Computed values

r2SCAN+rVV10 predicts that the reaction O-H* + FeCp2 → O-Fe(C5H5)* + CpH (first ligand exchange) on hydroxylated m-HfO2(-111) (2.3 terminal OH nm⁻², 2.3 bridging OH nm⁻²) (1.31 nm² simulation cell) has a length of the new Fe-O bond in the product of 1.86 Å.